Simulation summary

* the aqueous cleavage of the Ge-Ge bond of Ge(OH)2-Ge on an edge of a ten-atom cage cut from germanium and capped with H, as on a (100) face (a cluster model of germanium) by HF, 3 further explicit waters, etchant at 1 mol/L, associative path: ωB97M-V/SMD//B3LYP-D4 (remark: this method missed its lab check) electronic energy of the third intermediate relative to the separated reactants (with the bond broken and a new group on the center) 64.0 kJ/mol, electronic energy of the fourth saddle point (hydrogen transfer) measured from the separated-reactant limit 74.5 kJ/mol, electronic energy ΔE of the product complex referenced to the free reactants -49.0 kJ/mol
* the aqueous cleavage of the Si-O bond of Si(OSiH3)2Cl-OSiH3 (a cluster model of SiO2) by water, 3 further explicit waters, in pure water, associative path: ωB97M-V/SMD//B3LYP-D4 (remark: this method missed its lab check) third-intermediate (adduct) electronic energy relative to the reactants at infinite separation -10.9 kJ/mol, ΔE_elec of TS4 (Si–O cleavage) vs. separated reactants -6.3 kJ/mol, electronic energy ΔE of the product complex referenced to the free reactants -26.8 kJ/mol
* the aqueous cleavage of the Si-N bond of SiF3-NHSiH3 (a cluster model of silicon nitride) by HF with HCl, 3 further explicit waters, etchant at 1 mol/L, its parts already together, associative path: ωB97M-V/SMD//B3LYP-D4 (remark: this method missed its lab check) third-intermediate (adduct) electronic energy relative to the reactants at infinite separation -125.9 kJ/mol, electronic energy of the fourth transition state relative to the separated reactants (Si-N breaks and H transfer) -58.8 kJ/mol, electronic energy ΔE of the product complex referenced to the free reactants -144.9 kJ/mol
* H₃O⁺-promoted hydrolysis of the Si–N bond of the Si3N4 model cluster Si(NH₂)(OH)₂-NHSiH₃ in water, plus 3 explicit H2O, etchant conc. 1 M, proceeding associatively: ωB97M-V/SMD//B3LYP-D4 (remark: this method missed its lab check) third-intermediate (adduct) electronic energy relative to the reactants at infinite separation -128.1 kJ/mol, ΔE_elec of TS4 (Si–N cleavage) vs. separated reactants -99.3 kJ/mol, electronic energy ΔE of the product complex referenced to the free reactants -142.0 kJ/mol
* aqueous-phase rupture of the Si–O linkage in SiF₃-OGe(OH)₃, a cluster mimicking the oxide on SiGe, by HF in the presence of H₃O⁺, 3 more waters included explicitly, 1 mol dm⁻³ etchant with its components already associated, proceeds associatively: ωB97M-V/SMD//B3LYP-D4 (remark: this method missed its lab check) third-intermediate (adduct) electronic energy relative to the reactants at infinite separation -82.0 kJ/mol, ΔE_elec of TS4 (Si–O cleavage) vs. separated reactants -57.7 kJ/mol, electronic energy ΔE of the product complex referenced to the free reactants -63.0 kJ/mol
* Si(NH₂)₃–NHSi(CH₃)₃ + H2O (aqueous Si–N cleavage, SiCN cluster model), associative route in pure H₂O, 3 explicit waters in addition to the reactants: ωB97M-V/SMD//B3LYP-D4 (remark: this method missed its lab check) third-intermediate (adduct) electronic energy relative to the reactants at infinite separation -50.9 kJ/mol, ΔE_elec of TS4 (Si–N cleavage) vs. separated reactants -35.3 kJ/mol, electronic energy ΔE of the product complex referenced to the free reactants -105.0 kJ/mol
* HF₂⁻ attack on a Si(OH)F₂-OSiH₃ cluster representing SiO₂ with Si–O bond rupture in aqueous medium, plus 6 explicit H2O, etchant conc. 1 M, proceeding associatively: ωB97M-V/SMD//B3LYP-D4 (remark: this method missed its lab check) third-intermediate (adduct) electronic energy relative to the reactants at infinite separation -71.9 kJ/mol, ΔE_elec of TS4 (Si–O cleavage) vs. separated reactants -63.5 kJ/mol, electronic energy ΔE of the product complex referenced to the free reactants -78.8 kJ/mol
* aqueous cleavage of the Si-O bond of SiF3-OB(OH)3⁻ (a cluster model of borosilicate glass) by HF with H3O⁺, 3 more waters included explicitly, 1 mol dm⁻³ etchant with its components already associated, proceeds associatively: ωB97M-V/SMD//B3LYP-D4 (remark: this method missed its lab check) third-intermediate (adduct) electronic energy relative to the reactants at infinite separation -134.0 kJ/mol, electronic energy of the fourth saddle point (hydrogen transfer) measured from the separated-reactant limit -113.4 kJ/mol, E_rel of intermediate 4 (adduct, electronic energy, zero at isolated reactants) -113.8 kJ/mol, ΔE_elec(separated reactants → TS5, Si–O bond breaking) -99.1 kJ/mol, electronic energy ΔE of the product complex referenced to the free reactants -119.3 kJ/mol
* Si–N bond-breaking reaction between H₃PO₄ and Si(NH₂)₃-N(SiH₃)₂ (silicon nitride in the cluster approximation) under aqueous conditions, plus 3 explicit H2O, etchant conc. 1 M, proceeding associatively: ωB97M-V/SMD//B3LYP-D4 (remark: this method missed its lab check) third-intermediate (adduct) electronic energy relative to the reactants at infinite separation -120.4 kJ/mol, electronic energy of the fourth transition state relative to the separated reactants (Si-O forms and H transfer) -99.4 kJ/mol, E_rel of intermediate 4 (adduct, electronic energy, zero at isolated reactants) -199.2 kJ/mol, electronic energy of the fifth transition state relative to the separated reactants (2 H transfers) -118.8 kJ/mol, electronic energy ΔE of intermediate 5 (adduct) with respect to the free reactants -149.9 kJ/mol, electronic energy of the sixth transition state relative to the separated reactants (Si-N breaks) -133.1 kJ/mol
* Si(OSiH₃)₂F–OSiH₃ + H2O (aqueous Si–O cleavage, SiO₂ cluster model), associative route in pure H₂O, 3 explicit waters in addition to the reactants: ωB97M-V/SMD//B3LYP-D4 (remark: this method missed its lab check) third-intermediate (adduct) electronic energy relative to the reactants at infinite separation -9.5 kJ/mol, ΔE_elec of TS4 (Si–O cleavage) vs. separated reactants -6.9 kJ/mol, electronic energy ΔE of the product complex referenced to the free reactants -26.9 kJ/mol
* HF₂⁻-mediated Si–O bond scission in [SiF₃–OB(OH)₃]⁻ (borosilicate glass cluster model) in water, plus 3 explicit H2O, etchant conc. 1 M, proceeding associatively: ωB97M-V/SMD//B3LYP-D4 (remark: this method missed its lab check; continuum solvation is poor at so high a charge) third-intermediate (adduct) electronic energy relative to the reactants at infinite separation -98.5 kJ/mol, ΔE_elec of TS4 (Si–O cleavage) vs. separated reactants -71.5 kJ/mol, electronic energy ΔE of the product complex referenced to the free reactants -116.1 kJ/mol
* OH⁻ attack on a GeCl₂(OH)-OGeH₃ cluster representing GeO₂ with Ge–O bond rupture in aqueous medium, plus 3 explicit H2O, etchant conc. 1 M, proceeding associatively: ωB97M-V/SMD//B3LYP-D4 (remark: this method missed its lab check) third-intermediate (adduct) electronic energy relative to the reactants at infinite separation -119.7 kJ/mol, ΔE_elec of TS4 (Ge–O cleavage) vs. separated reactants -109.5 kJ/mol, electronic energy ΔE of the product complex referenced to the free reactants -140.1 kJ/mol
* aqueous cleavage of the Si-O bond of Si(OSiH3)F2-OSiH3 (a cluster model of SiO2) by water (helped by NH4⁺), plus 3 explicit H2O, etchant conc. 1 M, proceeding associatively: ωB97M-V/SMD//B3LYP-D4 (remark: this method missed its lab check) third-intermediate (adduct) electronic energy relative to the reactants at infinite separation -23.7 kJ/mol, E_rel of intermediate 4 (adduct, electronic energy, zero at isolated reactants) -21.9 kJ/mol, ΔE_elec of TS4 (Si–O cleavage) vs. separated reactants -15.8 kJ/mol, electronic energy ΔE of the product complex referenced to the free reactants -30.6 kJ/mol
* H₃PO₄-assisted Si(NH₂)₂(OH)-N(SiH₃)₂ + H2O reaction (aqueous Si–N cleavage, silicon nitride cluster model), plus 3 explicit H2O, etchant conc. 1 M, proceeding associatively: ωB97M-V/SMD//B3LYP-D4 (remark: this method missed its lab check) third-intermediate (adduct) electronic energy relative to the reactants at infinite separation -139.8 kJ/mol, electronic energy of the fourth saddle point (hydrogen transfer) measured from the separated-reactant limit -135.7 kJ/mol, E_rel of intermediate 4 (adduct, electronic energy, zero at isolated reactants) -140.8 kJ/mol, ΔE_elec(separated reactants → TS5, Si–O bond breaking) -105.7 kJ/mol, electronic energy ΔE of intermediate 5 (adduct) with respect to the free reactants -137.9 kJ/mol, electronic energy of the sixth transition state relative to the separated reactants (Si-O forms) -107.6 kJ/mol
* the aqueous cleavage of the Si-O bond of Si(OH)3-OGa(OH)2(H2O) (a cluster model of a silicate of Ga) by HF with H3O⁺, 3 further explicit waters, etchant at 1 mol/L, its parts already together, associative path: ωB97M-V/SMD//B3LYP-D4 (remark: this method missed its lab check; includes the metal's uptake of water; the metal may hold too few waters; forms with a further bridge, which can be much lower, were left out) third-intermediate (adduct) electronic energy relative to the reactants at infinite separation -76.4 kJ/mol, electronic energy of the fourth saddle point (hydrogen transfer) measured from the separated-reactant limit -74.3 kJ/mol, E_rel of intermediate 4 (adduct, electronic energy, zero at isolated reactants) -102.6 kJ/mol, ΔE_elec(separated reactants → TS5, Si–O bond breaking) -82.1 kJ/mol, electronic energy ΔE of the product complex referenced to the free reactants -115.9 kJ/mol
* the aqueous cleavage of the Si-N bond of Si(NH2)2F-NHSiH3 (a cluster model of silicon nitride) by F⁻, 3 further explicit waters, etchant at 1 mol/L, associative path: ωB97M-V/SMD//B3LYP-D4 (remark: this method missed its lab check) third-intermediate (adduct) electronic energy relative to the reactants at infinite separation -62.0 kJ/mol, electronic energy of the fourth saddle point (hydrogen transfer) measured from the separated-reactant limit -35.3 kJ/mol, E_rel of intermediate 4 (adduct, electronic energy, zero at isolated reactants) -44.5 kJ/mol, ΔE_elec(separated reactants → TS5, Si–N bond breaking) -25.0 kJ/mol, electronic energy ΔE of the product complex referenced to the free reactants -88.7 kJ/mol
* the aqueous cleavage of the Si-O bond of Si(OSiH3)2(NH2)-OSiH3 (a cluster model of silicon oxynitride) by HF with H3O⁺, 3 further explicit waters, etchant at 1 mol/L, its parts already together, associative path: ωB97M-V/SMD//B3LYP-D4 (remark: this method missed its lab check) third-intermediate (adduct) electronic energy relative to the reactants at infinite separation -114.4 kJ/mol, ΔE_elec of TS4 (Si–O cleavage) vs. separated reactants -92.6 kJ/mol, electronic energy ΔE of the product complex referenced to the free reactants -113.4 kJ/mol
* aqueous Si-O bond rupture in the Si(NHSiH₃)₂(OH)-OSiH₃ cluster model of Si oxynitride with H₃PO₄ as the etching species, plus 3 explicit H2O, etchant conc. 1 M, proceeding associatively: ωB97M-V/SMD//B3LYP-D4 (remark: this method missed its lab check) third-intermediate (adduct) electronic energy relative to the reactants at infinite separation -86.0 kJ/mol, electronic energy of the fourth transition state relative to the separated reactants (2 H transfers) -65.2 kJ/mol, E_rel of intermediate 4 (adduct, electronic energy, zero at isolated reactants) -86.5 kJ/mol, electronic energy of the fifth transition state relative to the separated reactants (Si-O breaks and H transfer) -37.2 kJ/mol, electronic energy ΔE of the product complex referenced to the free reactants -69.2 kJ/mol
* the aqueous cleavage of the Si-N bond of Si(NH2)2(OH)-NHSiH3 (a cluster model of silicon nitride) by F⁻ with NH4⁺, 3 further explicit waters, etchant at 1 mol/L, its parts already together, associative path: ωB97M-V/SMD//B3LYP-D4 (remark: this method missed its lab check) third-intermediate (adduct) electronic energy relative to the reactants at infinite separation -63.3 kJ/mol, electronic energy of the fourth saddle point (hydrogen transfer) measured from the separated-reactant limit -16.0 kJ/mol, E_rel of intermediate 4 (adduct, electronic energy, zero at isolated reactants) -43.2 kJ/mol, ΔE_elec(separated reactants → TS5, Si–N bond breaking) -33.3 kJ/mol, electronic energy ΔE of the product complex referenced to the free reactants -104.2 kJ/mol
* HF₂⁻ attack on a Sn(OH)₃-OSn(OH)₃ cluster representing SnO₂ with Sn–O bond rupture in aqueous medium, 1 further explicit water, etchant at 1 mol/L, a path on which the metal first binds the new group: ωB97M-V/SMD//B3LYP-D4 (remark: this method missed its lab check; includes the metal's uptake of water; the metal may hold too few waters; with so few waters the separated reactants lie too high, so the etchant seems too reactive; forms with a further bridge, which can be much lower, were left out) electronic energy of the third intermediate relative to the separated reactants (with the bond whole and a new group other than water on the metal) -203.2 kJ/mol, ΔE_elec of TS4 (Sn–O cleavage) vs. separated reactants -156.2 kJ/mol, electronic energy ΔE of the product complex referenced to the free reactants -162.3 kJ/mol
* HF/H₃O⁺ pathway for Si–O cleavage of the SiO_xN_y model cluster Si(NHSiH₃)₂(OH)-OSiH₃ in water, 3 more waters included explicitly, 1 mol dm⁻³ etchant with its components already associated, proceeds associatively: ωB97M-V/SMD//B3LYP-D4 (remark: this method missed its lab check) third-intermediate (adduct) electronic energy relative to the reactants at infinite separation -128.8 kJ/mol, electronic energy of the fourth transition state relative to the separated reactants (2 H transfers) -92.6 kJ/mol, E_rel of intermediate 4 (adduct, electronic energy, zero at isolated reactants) -107.2 kJ/mol, ΔE_elec(separated reactants → TS5, Si–O bond breaking) -86.6 kJ/mol, electronic energy ΔE of the product complex referenced to the free reactants -107.6 kJ/mol
* rupture of the Si–N linkage of the Si(NH₂)₂-NH moiety in a ring-shaped silicon nitride model cluster, Si(NH₂)₂NH(SiH₂NH)₂, by the OH⁻ ion in water, plus 3 explicit H2O, etchant conc. 1 M, proceeding associatively: ωB97M-V/SMD//B3LYP-D4 (remark: this method missed its lab check) third-intermediate (adduct) electronic energy relative to the reactants at infinite separation -14.2 kJ/mol, electronic energy of the fourth transition state relative to the separated reactants (Si-N breaks and 2 H transfers) -7.1 kJ/mol, electronic energy ΔE of the product complex referenced to the free reactants -101.7 kJ/mol
* Si(OH)₃–OSiH₃ + H2O (aqueous Si–O cleavage, SiO₂ cluster model), associative route in pure H₂O, 3 explicit waters in addition to the reactants: ωB97M-V/SMD//B3LYP-D4 (remark: this method missed its lab check) third-intermediate (adduct) electronic energy relative to the reactants at infinite separation 14.2 kJ/mol, ΔE_elec of TS4 (Si–O cleavage) vs. separated reactants 17.4 kJ/mol, electronic energy ΔE of the product complex referenced to the free reactants -26.8 kJ/mol
* the aqueous cleavage of the Si-O bond of Si(OSiH3)(OH)2-OSiH3 (a cluster model of SiO2) by HF with HCl, 3 further explicit waters, etchant at 1 mol/L, its parts already together, associative path: ωB97M-V/SMD//B3LYP-D4 (remark: this method missed its lab check) third-intermediate (adduct) electronic energy relative to the reactants at infinite separation -48.0 kJ/mol, ΔE_elec of TS4 (Si–O cleavage) vs. separated reactants -45.7 kJ/mol, electronic energy ΔE of the product complex referenced to the free reactants -69.1 kJ/mol
* aqueous cleavage of the Sn-O bond of Sn(OH)3-OGa(OH)2(H2O) (a cluster model of an oxide of In, Ga, Zn or Sn, such as IGZO or ITO) by H2O2 (keeping its O-O bond), 3 additional explicit water molecules, 1 M etchant, pathway in which the metal first binds the incoming group: ωB97M-V/SMD//B3LYP-D4 (remark: this method missed its lab check; includes the metal's uptake of water; the metal may hold too few waters; forms with a further bridge, which can be much lower, were left out) electronic energy of the third intermediate relative to the separated reactants (with the bond whole and a new group other than water on the metal) -88.9 kJ/mol, ΔE_elec of TS4 (Sn–O cleavage) vs. separated reactants -82.9 kJ/mol, electronic energy ΔE of the product complex referenced to the free reactants -94.0 kJ/mol
* Ge(OH)₃–OGe(OH)₃ + H₃O⁺(aq) (Ge–O acid hydrolysis, GeO₂ cluster model), plus 3 explicit H2O, etchant conc. 1 M, proceeding associatively: ωB97M-V/SMD//B3LYP-D4 (remark: this method missed its lab check; probably too high, as the hydronium must stay beside the bond) third-intermediate (adduct) electronic energy relative to the reactants at infinite separation -33.1 kJ/mol, ΔE_elec of TS4 (Ge–O cleavage) vs. separated reactants -26.3 kJ/mol, electronic energy ΔE of the product complex referenced to the free reactants -46.4 kJ/mol
* rupture of the Si–N bond of Si(NHSiH₃)₂F-NHSiH₃ (a molecular model of silicon nitride) by a water molecule aided by the H₂PO₄⁻ anion under aqueous conditions, plus 3 explicit H2O, etchant conc. 1 M, proceeding associatively: ωB97M-V/SMD//B3LYP-D4 (remark: this method missed its lab check) third-intermediate (adduct) electronic energy relative to the reactants at infinite separation -66.5 kJ/mol, E_rel of intermediate 4 (adduct, electronic energy, zero at isolated reactants) -66.6 kJ/mol, ΔE_elec of TS4 (Si–N cleavage) vs. separated reactants -48.5 kJ/mol, electronic energy ΔE of the product complex referenced to the free reactants -57.8 kJ/mol
* the aqueous cleavage of the Si-N bond of Si(NH2)2F-NHSiH3 (a cluster model of silicon nitride) by acetic acid, 3 further explicit waters, etchant at 1 mol/L, associative path: ωB97M-V/SMD//B3LYP-D4 (remark: this method missed its lab check) third-intermediate (adduct) electronic energy relative to the reactants at infinite separation -118.0 kJ/mol, electronic energy of the fourth transition state relative to the separated reactants (Si-O forms) -94.6 kJ/mol, E_rel of intermediate 4 (adduct, electronic energy, zero at isolated reactants) -129.3 kJ/mol, electronic energy of the fifth transition state relative to the separated reactants (H transfer) -88.0 kJ/mol, electronic energy ΔE of intermediate 5 (adduct) with respect to the free reactants -88.6 kJ/mol, electronic energy of the sixth transition state relative to the separated reactants (H transfer) -79.3 kJ/mol
* Si(OH)₃-NH₂ + H2O reaction in aqueous solution (Si–N cleavage, silicon nitride cluster model), associative route in pure H₂O, 6 explicit waters in addition to the reactants: ωB97M-V/SMD//B3LYP-D4 (remark: this method missed its lab check) third-intermediate (adduct) electronic energy relative to the reactants at infinite separation -87.3 kJ/mol, ΔE_elec of TS4 (Si–N cleavage) vs. separated reactants -65.9 kJ/mol, electronic energy ΔE of the product complex referenced to the free reactants -96.3 kJ/mol
* H₃PO₄-mediated Si–O bond scission in the SiO₂ model cluster SiF₃-OSi(OH)₂F in water, plus 3 explicit H2O, etchant conc. 1 M, proceeding associatively: ωB97M-V/SMD//B3LYP-D4 (remark: this method missed its lab check) third-intermediate (adduct) electronic energy relative to the reactants at infinite separation -54.7 kJ/mol, electronic energy of the fourth transition state relative to the separated reactants (Si-O breaks and H transfer) -36.1 kJ/mol, electronic energy ΔE of the product complex referenced to the free reactants -53.4 kJ/mol
* the aqueous cleavage of the Si-N bond of Si(NH2)3-N(CH3)SiH3 (a cluster model of SiCN) by water, 3 further explicit waters, in pure water, associative path: ωB97M-V/SMD//B3LYP-D4 (remark: this method missed its lab check) third-intermediate (adduct) electronic energy relative to the reactants at infinite separation -5.8 kJ/mol, ΔE_elec of TS4 (Si–N cleavage) vs. separated reactants 8.7 kJ/mol, electronic energy ΔE of the product complex referenced to the free reactants -105.0 kJ/mol
* the aqueous cleavage of the Si-N bond of Si(NH2)3-NHSiF3 (a cluster model of silicon nitride) by H3PO4, 3 further explicit waters, etchant at 1 mol/L, associative path: ωB97M-V/SMD//B3LYP-D4 (remark: this method missed its lab check) third-intermediate (adduct) electronic energy relative to the reactants at infinite separation -98.9 kJ/mol, ΔE_elec of TS4 (Si–N cleavage) vs. separated reactants -88.9 kJ/mol, electronic energy ΔE of the product complex referenced to the free reactants -135.1 kJ/mol